First-principles data

1. ClLaTe (#62): HSE06+D3 net spin moment 0.00 μB/atom
2. NbRe2Ti (#225): DFT-r2SCAN net spin moment 0.00 μB/atom